Q: What does HISS give for a V_O–NH complex near the o-HfO2(100)/a-SiO2 interface (offset 0.7 Å from interface no. 1 toward the interior of the orthorhombic HfO2) (remark: one site in one model; the passivant doesn't stay bonded at the defect; includes a wider rearrangement of the stack; its depth differs with its charge; the same calculation in HSE06 missed its lab check)?
A: The ε(+6/+4) above the valence band of orthorhombic-phase HfO2 is 2.21 eV.

Task: estimate the HSE06 result for V_O near the orthorhombic HfO2(100)/amorphous Al2O3 interface (site in the amorphous Al2O3 film, 3.9 Å off interface 2, CN = 3 (Al)) (remark: one site in one model; a metastable level; a nearby site is lower; a lower state of another sort isn't counted; includes a wider rearrangement of the stack; not converged with the cell's size; a lower structure may be missing; this method missed its lab check).
Answer: ε(+2/+1) above the valence band of orthorhombic-phase HfO2 4.73 eV, (+2/+1) charge transition level relative to the o-HfO2 CBM, measured downward 1.30 eV, trap energy ET − EV for the +2/+1 transition, with respect to the a-Al2O3 valence band 4.34 eV and trap depth below the conduction band of amorphous Al2O3, +2/+1 transition 1.10 eV